When tetragonal BaPdInGe2 [I4mm, tetragonal] is calculated with r2SCAN, the ρ × λ (worst axis) is 21.1 ×10⁻¹⁶ Ω m².
We ran r2SCAN on monoclinic Ca8Mg2Pd [C2/m, monoclinic] and found that its ρ × λ (worst axis) is 21.5 ×10⁻¹⁶ Ω m².
We ran r2SCAN+rVV10 on Ba3Pd2As2 [Immm] and found that its ρ × λ (worst axis) is 307 ×10⁻¹⁶ Ω m².
We ran r2SCAN on orthorhombic CaLaNi2Al4 [Amm2, orthorhombic] and found that its ρ × λ (worst axis) is 19.9 ×10⁻¹⁶ Ω m².
We ran r2SCAN on orthorhombic YMg3Ga2 [Immm, orthorhombic] and found that its ρ × λ (worst axis) is 37.1 ×10⁻¹⁶ Ω m².
When tetragonal Pd5PtZn4 [P4/mmm, tetragonal] is calculated with r2SCAN, the ρ × λ (worst axis) is 12.1 ×10⁻¹⁶ Ω m².
We ran r2SCAN on hexagonal CaMg14Zr [P-6m2, hexagonal] and found that its ρ × λ (worst axis) is 22.8 ×10⁻¹⁶ Ω m².
When orthorhombic Mg2Ni [Fddd, orthorhombic] is calculated with r2SCAN, the ρ × λ (worst axis) is 18.3 ×10⁻¹⁶ Ω m².
When tetragonal ScMgCu4Sn2 [P4/mmm, tetragonal] is calculated with r2SCAN, the ρ × λ (worst axis) is 18.2 ×10⁻¹⁶ Ω m².
We ran r2SCAN on monoclinic Pd8As2Te [C2/m, monoclinic] and found that its ρ × λ (worst axis) is 28.8 ×10⁻¹⁶ Ω m².
We ran r2SCAN on orthorhombic La4ScAg3 [Pmmm, orthorhombic] and found that its ρ × λ (worst axis) is 24.6 ×10⁻¹⁶ Ω m² and its transport spin polarisation is 1 %.
When ScCrC2 [P63/mmc] is calculated with r2SCAN, the ρ × λ (worst axis) is 25.9 ×10⁻¹⁶ Ω m².